Fe on Ge's site in cristobalite-like GeSe2 (I-42d) was studied in r²SCAN+rVV10, where its dNN(Fe–Se) at q = -2 equals 2.37 Å and its Fe displacement from the ideal lattice site, charge state -2 equals 0.02 Å. Within r²SCAN+rVV10, Lu-doped layered hexagonal AlN (16.7% of cation sites, layers held flat) (on a wurtzite-phase (0001) template at -2% epitaxial strain, single quasirandom Al₄₀Lu₈N₄₈ supercell) (remark: not checked against measurements) is found to have a ΔE relative to the wurtzite film of 536.3 meV per formula unit. the reaction CH3C(O)C(CH)CH2* + O* → CH2C(CH)C(CH2)O* + OH* on Ru(10-11) was studied in rev-vdW-DF2 (remark: this method missed its lab check; the barrier may be too low, as DFT didn't follow the whole path), where its barrier height from the separately adsorbed reactants equals 1.34 eV. the reaction SiF2CH3* → SiFCH3* + F* on Si-terminated TaSi2(10-12) was studied in RPBE//rev-vdW-DF2 (remark: not checked against measurements), where its surface reaction energy ΔE, each adsorbate in its own cell equals 0.25 eV. Within transition-state theory on HSE06-D3(BJ)//r²SCAN+rVV10, tricarbonyl(trimethylenemethane)ruthenium adsorbed on a full inhibitor layer of CF3COOH (bound by CF3COOH + OH* → C2O2F3* + H2O; 3.4 per nm²) on amorphous SiO₂ surface bearing 4.1 OH groups per nm² (slab cell with a surface area of 1.45 nm²) (remark: not checked against measurements; one patch of a glass that a learned potential made; the slab has a lower form; with estimated vibrations) is found to have a decadic logarithm of the molecular desorption rate constant in s⁻¹ at 150 °C of 12.7. Within rev-vdW-DF2, Ru adatom on a free-standing 1H-NbS₂ monolayer with a V_S2 column vacancy (top and bottom S of the same column missing) (at its final position after adsorption) is found to have an electrons lost by Ru according to Bader charge analysis of -0.62 e, a Hirshfeld spin population of Ru, N↑ − N↓ of 0.00 Bohr magnetons, a total spin moment M_tot of 0 Bohr magnetons and a shortest Ru–Nb distance d_min of 2.40 Å. A Zn atom (bonded to 3 O; to 4 O without the defect; 2.43 Å from the defect) at an O vacancy (charge 0; the missing O was bonded to 2 In and 2 Zn; nearest metals Zn at 1.6 Å, In at 1.9 Å, In at 2.2 Å, Zn at 2.4 Å and In at 3.5 Å) in amorphous In-Ga-Zn oxide (In:Ga:Zn = 2:1:1) was studied in LAK on r²SCAN geometries (remark: such values missed their lab check; a learned potential made the glass), where its nuclear quadrupole coupling constant C_Q of ⁶⁷Zn equals 57.4 MHz. Within PBE0-D3(BJ)//ωB97X-D3(BJ), the gas-phase ion-pair formation e⁻ + Sb(vinyl) → Sb⁻ + C2H3⁺ + e⁻ (remark: not checked against measurements) is found to have a thermochemical reaction threshold ΔE(0 K) of 10.16 eV.